Calculated properties

Compound  Space group  Case  Theory  Remark  Result
PZT 50/50  Fm-3m, no. 225  -  RPBE  doubtful: it includes the strain energy of another functional's geometry  formation energy -2.17 eV per atom
eta2-CuAl  -  uniaxial strain ε = +1.5% along [001]  PBE  -  density of states within about 0.2 eV of the Fermi level 0.212 states/eV per atom; energy relative to the unstrained cell 1.530 meV/atom; uniaxial stress, positive in tension 2.340 GPa
ZnCdMgO3  P3m1, no. 156  -  MACE-MPA-0 (machine-learned potential)  -  shear modulus (Hill average) 58.44 GPa; Young's modulus (Hill average) 154.7 GPa; elastic constant C11 227.4 GPa; elastic constant C12 105.6 GPa; elastic constant C13 96.79 GPa; elastic constant C33 259.8 GPa
NiPd5Te6  P-3m1, no. 164  uniaxial strain ε = -1.5% along [0001]  WC  -  theoretical band gap 0.00 eV
SnGe6Pb  P3m1, no. 156  -  GFN1-xTB (tight binding)  -  volume 27.1 Å³ per atom
Zn2Ge2Se3Te3  Cm  -  PBE+D3(BJ)  -  formation energy -0.12 eV per atom
Fe5Mo3  Im-3m  -  PBE  -  formation energy 0.17 eV per atom
GeSiO4  Cmmm  +1% uniaxial strain along [100]  r²SCAN  -  hole mass (harmonic mean over directions) 1.286 m_e; energy relative to the unstrained cell 1.185 meV/atom; uniaxial stress, positive in tension 5.016 GPa
HfZrN2  P4/mmm  -  rev-vdW-DF2  -  density of states within about 0.2 eV of the Fermi level 0.297 states/eV per atom; mean Fermi velocity 10.55 10⁵ m/s
GeGa2S4  R-3m, no. 166  at a pressure of 4 GPa  rev-vdW-DF2  -  volume 17.9 Å³ per atom
ordered Sn0.5Ge0.5O2  I-4m2, no. 119  uniaxial [001] strain of +2.4%, laterally clamped  PBE+D3(BJ)  without LO-TO splitting  highest zone-center phonon frequency 741 cm⁻¹
CdLi2SiO4  C2221, no. 20  uniaxial strain ε = +1.5% along [001]  SCAN  doubtful  hole mass (harmonic mean over directions) 3.073 m_e
ordered TaGa0.5Al0.5  Pmmm, no. 47  -1.5% isotropic strain within the (001) plane  SevenNet-0 (machine-learned potential)  doubtful: it relaxed to a cell whose proportions differ from the given one's by over 8%  energy relative to the unstrained cell 2.133 meV/atom; mean in-plane stress, positive in tension -1.130 GPa
W4Ti3  Fmmm, no. 69  -  PBE  -  formation energy 0.00 eV per atom
Na4MgTe2Cl2  I4/mmm  -0.75% uniaxial strain along [110]  PBE  -  energy relative to the unstrained cell 0.213 meV/atom; uniaxial stress, positive in tension -0.347 GPa
ordered W0.5Mo0.5Te2  P-6m2, no. 187  -  LDA  -  theoretical band gap 0.73 eV
Sn3Ge5  P3m1  +0.5% biaxial strain in the (0001) plane  PBEsol  -  volume 27.3 Å³ per atom
AlGaCr4C2  P-6m2, no. 187  +1% isotropic strain within the (0001) plane  PBE  -  volume 11.3 Å³ per atom
Ti4Hf2CN  P-3m1  -  PET-OMat-S (machine-learned potential)  -  elastic constant C44 29.85 GPa; Poisson's ratio (Hill average) 0.335; longitudinal speed of sound in a polycrystal 4.855 km/s; transverse speed of sound in a polycrystal 2.418 km/s; elastic Debye temperature 326.4 K
SnCuInAg  Pm, no. 6  +2.4% isotropic strain within the (001) plane  LDA  -  volume 19.1 Å³ per atom
ordered AlP0.25As0.75  Amm2, no. 38  -  GFN1-xTB (tight binding)  -  volume 21.5 Å³ per atom
Cd2SO  P4/mmm, no. 123  -  SevenNet-0 (machine-learned potential)  -  volume 17.1 Å³ per atom
Hg3MgGe2Se8  C2, no. 5  +1.6% isotropic strain within the (001) plane  PBE  -  mean electron effective mass 0.09 electron masses
ordered Ta0.5Nb0.5P  P-6m2, no. 187  -  r²SCAN  -  volume 16.1 Å³ per atom